DFT-r2SCAN predicts that monoclinic TlGeBO5 (No. 15) has a net magnetic moment of 0.00 μB/atom.